Simulation summary

r2SCAN meta-GGA gives Al6As4O15 in P-1 a bulk modulus of 76 GPa.
r2SCAN meta-GGA gives Ca2LaN2 in R-3m a resistivity at 300 K of a square wire 8 nm wide in r2SCAN, with any correction for spin-orbit coupling of 36.0 μΩ cm, a Drude lifetime of the electrons at 300 K in r2SCAN, with any correction for spin-orbit coupling of 58.2 fs, a phonon-limited resistivity at 77 K by Ziman's formula in r2SCAN, with any correction for spin-orbit coupling of 1.49 μΩ cm, a plasma energy in r2SCAN, with any correction for spin-orbit coupling of 2.29 eV, a rise of the phonon-limited resistivity with temperature at 300 K in r2SCAN, with any correction for spin-orbit coupling of 0.401 % per K and a ratio of the highest to the lowest resistivity by direction of 56.80.